| Crystal | Symmetry | Case | Theory | Remark | Energy relative to the R-3m order [meV/atom] |
|---|---|---|---|---|---|
| MgAl | Imma | - | PET-OMAD-S (machine-learned potential) | - | -14.73 |
| PdPt | Fd-3m, No. 227 | - | LAK | doubtful: it includes the strain energy of another functional's geometry | 1.801 |
| KBiS2 | R-3m, No. 166 | ordering with P2/m symmetry, 50% of pairs unlike | PBE+D4 | doubtful: it includes the strain energy of another functional's geometry | -0.003 |
| ordered Sn0.5Ge0.5Te | P4/mmm, No. 123 | - | PBE | doubtful: it includes the strain energy of another functional's geometry | 25.52 |
| LiInTe2 | Imma, No. 74 | - | r²SCAN | doubtful: it includes the strain energy of another functional's geometry | 34.11 |
| Zr2CO | Fd-3m, No. 227 | - | RPBE | doubtful: it includes the strain energy of another functional's geometry | -3.511 |
| CoAl | R-3m, No. 166 | C2/m configuration | LDA | doubtful: it includes the strain energy of another functional's geometry | -0.141 |
| PbSnS2 | Fd-3m, No. 227 | - | MACE-MPA-0 (machine-learned potential) | - | 0.286 |
| PdAu | Imma, No. 74 | - | PBE | doubtful: it includes the strain energy of another functional's geometry | -8.106 |
| Nb2CN | Fd-3m | - | optB86b-vdW | doubtful: it includes the strain energy of another functional's geometry | 5.415 |
| GeBiTe2 | C2/m, No. 12 | - | PW91 | doubtful: it includes the strain energy of another functional's geometry | 15.47 |
| L10 PdNi | P4/mmm, No. 123 | - | EAM (force field) | - | -17.11 |